Computed values

tin tungsten oxide (SnWO$_{5}$) (Pm), under +3% shear between [001] and [010] by HSE06@PBE (remark: doubtful: the cells may differ in a second way, such as a distortion that only some of them made, so their differences needn't come from the stated change) => theoretical lowest direct bandgap 3.003 eV
Y6ScInN8 (R-3m) by r2SCAN+SOC => theoretical lowest direct bandgap 1.227 eV
ordered Ge$_{0.5}$Si$_{0.5}$O$_{2}$ (Cmmm) by hybrid DFT (HSE06) => theoretical lowest direct bandgap 5.441 eV
rock-salt InN (Fm-3m) by r2SCAN+SOC => theoretical lowest direct bandgap 1.248 eV; vs measured: InN (wurtzite, P63mc): band gap = 0.7 eV (298 K, approximate)
ZrGe3O8 (Cmmm) by B3LYP => theoretical lowest direct bandgap 4.011 eV
GaAlBN$_{3}$ (P3m1) by r2SCAN0 => theoretical lowest direct bandgap 5.784 eV
SnGeBi$_{4}$Se$_{8}$, nanosheet by hybrid DFT (HSE06) => theoretical lowest direct bandgap 0.492 eV
Hf3ZrSe8, sheet, +2.25% biaxial strain in its plane by RPBE+SOC => theoretical lowest direct bandgap 0.667 eV
ordered CdTe$_{0.5}$Se$_{0.5}$ (Cm), +3% [010] uniaxial strain by r2SCAN+D3(BJ) => theoretical lowest direct bandgap 0.895 eV
cesium silver lanthanum chloride (Cs$_{2}$AgLaCl$_{6}$) (Fm-3m) by HSE03 => theoretical lowest direct bandgap 5.358 eV
rubidium tin fluoride (Rb$_{2}$SnF$_{6}$) (P-3), under +5.4% shear between [0001] and [1-100] by HSE06@PBE => theoretical lowest direct bandgap 7.498 eV
barium indium tantalum oxide (Ba$_{2}$InTaO$_{6}$) (P4/mmm), -1% isotropic strain within the (110) plane by HSE06@PBE => theoretical lowest direct bandgap 3.766 eV